r²SCAN run on PtAl2 (platinum dialuminide) [Fm-3m, cubic], B at an interstitial site, most stable site, B takes a site of Pt and pushes that atom out, B next to 8 Al, host Pt displaced off the lattice sites (remark: rough, from a coarse k-mesh) finished: Ω_rel = -5.4 Å^3
HSE run on zinc-blende boron arsenide, Hf at an interstitial site, in the lowest form on its migration path (remark: not checked against measurements) finished: relaxation volume in charge state +2 with the Fermi level at the valence band maximum = 27.5 Å^3, relaxation volume in charge state +2 with the Fermi level at the conduction band minimum = 25.4 Å^3
r²SCAN run on sapphire (alumina), F–La complex (F_O–La_Al), in its lowest form at each charge (remark: not checked against measurements) finished: relaxation volume in charge state -1 with the Fermi level at the valence band maximum = 22.1 Å^3, relaxation volume in charge state -1 with the Fermi level at the conduction band minimum = 14.2 Å^3, linear strain dependence of the formation energy under in-plane biaxial tension on (001), defect charge -1, Fermi level pinned at the valence band edge = -845 meV/%, rate of change of the formation energy with uniaxial-stress tensile strain along [100], q = -1, Fermi energy at the valence band edge, lowest value over orientations = -310 meV/%, strain coefficient of the formation energy (tension positive) for uniaxial loading along [100] with free lateral relaxation, most positive over orientations, charge -1, Fermi level at EV = -286 meV/%
r²SCAN run on Ti2AlN [P6_3/mmc, hexagonal], O at an interstitial site, most stable site, O next to 3 Al and 2 Ti (remark: rough, from a coarse k-mesh) finished: Ω_rel = 2.3 Å^3
HSEsol run on tetragonal rutile tin dioxide, In–Sb complex (In_Sn–Sb_Sn), in its lowest form at each charge (remark: not checked against measurements) finished: relaxation volume ΔV_rel of the 0 charge state = 1.1 Å^3, slope of the defect formation energy versus biaxial strain in the (001) plane (tensile positive) for charge state 0 = -13 meV/%, strain derivative of the defect formation energy under uniaxial tension along [100], charge state 0 = -3 meV/%
r²SCAN run on α-quartz silica [P3_221, trigonal], N–Zr complex (N_O–Zr_Si), in its lowest form at each charge (remark: the pair may not be bound; not checked against measurements) finished: relaxation volume ΔV_rel of the 0 charge state = 24.8 Å^3
HSE run on HfSiO4 (hafnium silicate) [I4_1/amd, tetragonal], Sc atom occupying a Hf lattice site, in its lowest form at each charge (remark: not checked against measurements) finished: relaxation volume in charge state -1 with the Fermi level at the valence band maximum = 1.4 Å^3, relaxation volume in charge state -1 with the Fermi level at the conduction band minimum = -2.6 Å^3, linear strain dependence of the formation energy under in-plane biaxial tension on (001), defect charge -1, Fermi level pinned at the valence band edge = -13 meV/%, strain derivative of the defect formation energy under uniaxial tension along [100], charge state -1, Fermi level at the VBM = -6 meV/%
DD-r2SCAN run on A-lanthanum oxide, Y–O complex (Y_La–O_i), in its lowest form at each charge (remark: not checked against measurements) finished: relaxation volume ΔV_rel of the 0 charge state = 6.8 Å^3, slope of the defect formation energy versus biaxial strain in the (001) plane (tensile positive) for charge state 0 = -6 meV/%, rate of change of the formation energy with uniaxial-stress tensile strain along [100], q = 0, lowest value over orientations = -35 meV/%, strain derivative of the defect formation energy for uniaxial stress along [100] (tensile strain positive), charge state 0, maximum over defect orientations = 18 meV/%
HSE run on monoclinic ZrO2 [P21/c], Sr on Zr's site next to a vacancy of O, in its lowest form at each charge (remark: not checked against measurements) finished: relaxation volume ΔV_rel of the 0 charge state = 8.2 Å^3, slope of the defect formation energy versus biaxial strain in the (001) plane (tensile positive) for charge state 0 = -146 meV/%, strain derivative of the defect formation energy under uniaxial tension along [100], charge state 0 = -38 meV/%
r²SCAN run on MoN (molybdenum mononitride) [Pnma, orthorhombic], C at an interstitial site, another low site, C takes a site of N and pushes that atom out, C next to 1 N, host N displaced off the lattice sites, 0.52 Å from the nearest ideal N site (remark: rough, from a coarse k-mesh) finished: Ω_rel = 11.6 Å^3
r²SCAN run on rhombohedral LaAlO3 [R-3c], interstitial Pd, in the lowest form on its migration path (remark: rough, as the host's stress is far from linear; depends on the cell's size; not checked against measurements) finished: relaxation volume in charge state +2 with the Fermi level at the valence band maximum = 21.4 Å^3, relaxation volume in charge state +2 with the Fermi level at the conduction band minimum = 19.5 Å^3
r²SCAN run on AuAl2 [Fm-3m], Br trapped at a vacancy of Al, Br next to 4 Au and 6 Al (remark: rough, from a coarse k-mesh) finished: Ω_rel = 11.8 Å^3
r²SCAN run on cubic diamond (carbon), Sn–C complex (Sn_C–C_i), in its lowest form at each charge (remark: depends on the cell's size) finished: relaxation volume in charge state +1 with the Fermi level at the valence band maximum = 26.9 Å^3, relaxation volume in charge state +1 with the Fermi level at the conduction band minimum = 27.7 Å^3, (dE_f/dε_∥)_min over orientations, (001) biaxial strain, tension positive, q = +1, EF = E_VBM = -1519 meV/%, largest (most positive) strain derivative of the formation energy among defect orientations, (001) biaxial tension, charge state +1, Fermi level at the valence band maximum = -1019 meV/%, rate of change of the formation energy with uniaxial-stress tensile strain along [110], q = +1, Fermi energy at the valence band edge, lowest value over orientations = -871 meV/%, strain coefficient of the formation energy (tension positive) for uniaxial loading along [110] with free lateral relaxation, most positive over orientations, charge +1, Fermi level at EV = -471 meV/%
DD-r2SCAN run on GaAs (gallium arsenide), Bi atom occupying a Ga lattice site, in its lowest form at each charge finished: relaxation volume in charge state +1 with the Fermi level at the valence band maximum = 22.0 Å^3, relaxation volume in charge state +1 with the Fermi level at the conduction band minimum = 40.2 Å^3, linear strain dependence of the formation energy under in-plane biaxial tension on (001), defect charge +1, Fermi level pinned at the valence band edge = -118 meV/%, strain derivative of the defect formation energy under uniaxial tension along [110], charge state +1, Fermi level at the VBM = -58 meV/%
HSE run on ZnO (zinc oxide), Ag–N complex (Ag_Zn–N_O), in its lowest form at each charge (remark: not checked against measurements) finished: relaxation volume in charge state +2 with the Fermi level at the valence band maximum = 25.1 Å^3, relaxation volume in charge state +2 with the Fermi level at the conduction band minimum = 30.3 Å^3, linear strain dependence of the formation energy under in-plane biaxial tension on (001), defect charge +2, Fermi level pinned at the valence band edge = -315 meV/%, rate of change of the formation energy with uniaxial-stress tensile strain along [100], q = +2, Fermi energy at the valence band edge, lowest value over orientations = -94 meV/%, strain coefficient of the formation energy (tension positive) for uniaxial loading along [100] with free lateral relaxation, most positive over orientations, charge +2, Fermi level at EV = -78 meV/%
DD-r2SCAN run on bixbyite In2O3 [Ia-3], C on O's site next to W on In's site, in its lowest form at each charge (remark: not checked against measurements) finished: relaxation volume in charge state +3 with the Fermi level at the valence band maximum = 4.0 Å^3, relaxation volume in charge state +3 with the Fermi level at the conduction band minimum = 21.1 Å^3, (dE_f/dε_∥)_min over orientations, (001) biaxial strain, tension positive, q = +3, EF = E_VBM = -99 meV/%, largest (most positive) strain derivative of the formation energy among defect orientations, (001) biaxial tension, charge state +3, Fermi level at the valence band maximum = 4 meV/%, rate of change of the formation energy with uniaxial-stress tensile strain along [110], q = +3, Fermi energy at the valence band edge, lowest value over orientations = -55 meV/%, strain coefficient of the formation energy (tension positive) for uniaxial loading along [110] with free lateral relaxation, most positive over orientations, charge +3, Fermi level at EV = 28 meV/%
r²SCAN run on Cu3Al [Pmmn, orthorhombic], added Al atom, having taken the site of one Cu, which it pushed off, with the a axis shorter than b (remark: a host atom left its site as it relaxed; may depend on the cell's size; another form has nearly the same energy) finished: Ω_rel (supercell size: 192 sites) = 26.2 Å^3, minimum interatomic distance between the defect atom and Cu = 2.53 Å, Q_Bader(Al), defect atom = 1.44 e
r²SCAN run on 4H-silicon carbide [P6_3mc, hexagonal], P–C complex (P_Si–C_i), in its lowest form at each charge (remark: not checked against measurements) finished: relaxation volume ΔV_rel of the 0 charge state = 9.9 Å^3, slope of the defect formation energy versus biaxial strain in the (001) plane (tensile positive) for charge state 0 = -366 meV/%, rate of change of the formation energy with uniaxial-stress tensile strain along [100], q = 0, lowest value over orientations = -230 meV/%, strain derivative of the defect formation energy for uniaxial stress along [100] (tensile strain positive), charge state 0, maximum over defect orientations = 21 meV/%
DD-r2SCAN run on zinc-blende Si0.5Ge0.5 [F-43m, cubic], W at an interstitial site, an ordered alloy, in the lowest form on its migration path (remark: not checked against measurements) finished: relaxation volume ΔV_rel of the 0 charge state = 5.0 Å^3
r²SCAN run on Si (silicon), S–Ni complex (S_Si–Ni_i), in its lowest form at each charge finished: relaxation volume ΔV_rel of the 0 charge state = 3.2 Å^3, lowest (most negative or least positive) strain derivative of the formation energy among defect orientations, (001) biaxial tension, q = 0 = -132 meV/%, biaxial strain coefficient of the defect formation energy ((001) plane, tensile positive), highest value over all orientations, charge state 0 = 30 meV/%, rate of change of the formation energy with uniaxial-stress tensile strain along [110], q = 0, lowest value over orientations = -161 meV/%, strain derivative of the defect formation energy for uniaxial stress along [110] (tensile strain positive), charge state 0, maximum over defect orientations = 37 meV/%
HSE run on cubic zinc sulfide, Be–vacancy complex (Be_Zn–V_Zn), in the lowest form on its migration path (remark: not checked against measurements) finished: relaxation volume in charge state -2 with the Fermi level at the valence band maximum = -19.2 Å^3, relaxation volume in charge state -2 with the Fermi level at the conduction band minimum = -39.5 Å^3
r²SCAN run on RuTi [Pm-3m, cubic], O interstitial migration, at the highest saddle for diffusion in three dimensions, O next to 2 Ti and 3 Ru (remark: rough, from a coarse k-mesh) finished: Ω_rel = 11.1 Å^3
DD-r2SCAN run on ZnTe (zinc telluride), tellurium–zinc divacancy (V_Te–V_Zn), in its lowest form at each charge (remark: not checked against measurements) finished: relaxation volume ΔV_rel of the 0 charge state = 3.4 Å^3, slope of the defect formation energy versus biaxial strain in the (001) plane (tensile positive) for charge state 0 = -10 meV/%, rate of change of the formation energy with uniaxial-stress tensile strain along [110], q = 0, lowest value over orientations = -13 meV/%, strain derivative of the defect formation energy for uniaxial stress along [110] (tensile strain positive), charge state 0, maximum over defect orientations = 3 meV/%
DD-r2SCAN run on CdTe (cadmium telluride), Ti atom occupying a Cd lattice site, in its lowest form at each charge (remark: not checked against measurements) finished: relaxation volume ΔV_rel of the 0 charge state = -0.9 Å^3, slope of the defect formation energy versus biaxial strain in the (001) plane (tensile positive) for charge state 0 = 2 meV/%, strain derivative of the defect formation energy under uniaxial tension along [110], charge state 0 = 1 meV/%
r²SCAN run on Mo3Si (trimolybdenum silicide) [Pm-3n, cubic], Ar at an interstitial site, most stable site, Ar next to 3 Mo and 2 Si (remark: rough, from a coarse k-mesh) finished: Ω_rel = 23.8 Å^3
DD-r2SCAN run on ZnSe (zinc selenide), P atom occupying a Se lattice site, in its lowest form at each charge (remark: not checked against measurements) finished: relaxation volume in charge state +1 with the Fermi level at the valence band maximum = 15.4 Å^3, relaxation volume in charge state +1 with the Fermi level at the conduction band minimum = 26.6 Å^3, (dE_f/dε_∥)_min over orientations, (001) biaxial strain, tension positive, q = +1, EF = E_VBM = -95 meV/%, largest (most positive) strain derivative of the formation energy among defect orientations, (001) biaxial tension, charge state +1, Fermi level at the valence band maximum = 31 meV/%, rate of change of the formation energy with uniaxial-stress tensile strain along [110], q = +1, Fermi energy at the valence band edge, lowest value over orientations = -54 meV/%, strain coefficient of the formation energy (tension positive) for uniaxial loading along [110] with free lateral relaxation, most positive over orientations, charge +1, Fermi level at EV = 44 meV/%
DD-r2SCAN run on GaN (gallium nitride), In–vacancy complex (In_Ga–V_N), in its lowest form at each charge (remark: not checked against measurements) finished: relaxation volume in charge state +1 with the Fermi level at the valence band maximum = 4.6 Å^3, relaxation volume in charge state +1 with the Fermi level at the conduction band minimum = 10.6 Å^3, linear strain dependence of the formation energy under in-plane biaxial tension on (001), defect charge +1, Fermi level pinned at the valence band edge = -97 meV/%, rate of change of the formation energy with uniaxial-stress tensile strain along [100], q = +1, Fermi energy at the valence band edge, lowest value over orientations = -56 meV/%, strain coefficient of the formation energy (tension positive) for uniaxial loading along [100] with free lateral relaxation, most positive over orientations, charge +1, Fermi level at EV = -21 meV/%
r²SCAN run on m-hafnium oxide, F–Lu complex (F_O–Lu_Hf), in its lowest form at each charge (remark: not checked against measurements) finished: relaxation volume ΔV_rel of the 0 charge state = 4.7 Å^3, slope of the defect formation energy versus biaxial strain in the (001) plane (tensile positive) for charge state 0 = -75 meV/%, strain derivative of the defect formation energy under uniaxial tension along [100], charge state 0 = -34 meV/%
r²SCAN run on TiN (titanium nitride), Be atom occupying a Ti lattice site (remark: not checked against measurements) finished: Ω_rel = -2.7 Å^3, biaxial strain coefficient of the formation energy, (001) plane, tensile strain positive = 77 meV/%, formation energy change per unit tensile strain under [100] uniaxial stress = 32 meV/%
r²SCAN run on zinc-blende InP [F-43m], S on P's site next to a vacancy of In, in its lowest form at each charge finished: relaxation volume in charge state -2 with the Fermi level at the valence band maximum = -19.3 Å^3, relaxation volume in charge state -2 with the Fermi level at the conduction band minimum = -46.6 Å^3, linear strain dependence of the formation energy under in-plane biaxial tension on (001), defect charge -2, Fermi level pinned at the valence band edge = 75 meV/%, rate of change of the formation energy with uniaxial-stress tensile strain along [110], q = -2, Fermi energy at the valence band edge, lowest value over orientations = 33 meV/%, strain coefficient of the formation energy (tension positive) for uniaxial loading along [110] with free lateral relaxation, most positive over orientations, charge -2, Fermi level at EV = 41 meV/%
r²SCAN run on β-Ga2O3 [C2/m], Be on Ga's site next to Cl on O's site, in its lowest form at each charge (remark: the spin is unsure; not checked against measurements) finished: relaxation volume in charge state +2 with the Fermi level at the valence band maximum = 2.8 Å^3, relaxation volume in charge state +2 with the Fermi level at the conduction band minimum = 17.2 Å^3, linear strain dependence of the formation energy under in-plane biaxial tension on (001), defect charge +2, Fermi level pinned at the valence band edge = 90 meV/%, strain derivative of the defect formation energy under uniaxial tension along [100], charge state +2, Fermi level at the VBM = 88 meV/%
r²SCAN run on ordered Hf0.5Zr0.5O2 [Pc, monoclinic], N–Ti complex (N_O–Ti_Hf), an ordered alloy, in its lowest form at each charge (remark: not checked against measurements) finished: relaxation volume in charge state +3 with the Fermi level at the valence band maximum = 1.6 Å^3, relaxation volume in charge state +3 with the Fermi level at the conduction band minimum = 7.8 Å^3, linear strain dependence of the formation energy under in-plane biaxial tension on (001), defect charge +3, Fermi level pinned at the valence band edge = -23 meV/%, strain derivative of the defect formation energy under uniaxial tension along [100], charge state +3, Fermi level at the VBM = -22 meV/%